DFT results

When Sr6Sb3O2(101) (space group I4/mmm, tetragonal) (film thickness 4.9 Å) is calculated with GGA-PBEsol, the DOS near EF (about ±0.2 eV) is 0.700 states/eV per atom. When a (11-20)-oriented surface of Rh2NiAl4 intermetallic (space group R-3m, rhombohedral) (film thickness 10.3 Å) is calculated with r²SCAN, the DOS near EF (about ±0.2 eV) is 0.417 states/eV per atom. When the (100) surface of BaAu2AgGa (space group I-4m2) (8.9 Å film) is calculated with r²SCAN (remark: doubtful), the DOS near EF (about ±0.2 eV) is 0.419 states/eV per atom. When V4N2PAs(11-20) (space group P-6m2, hexagonal) (film thickness 6.0 Å) is calculated with r²SCAN, the DOS near EF (about ±0.2 eV) is 0.807 states/eV per atom.